Computed values

Rb3Nb(O2)4 (space group I-42m); Miller's rule for second-harmonic generation (r2SCAN's χ⁽²⁾, scaled to HSE06's gap); largest phase-matchable effective SHG coefficient at 1064 nm 0.00 pm/V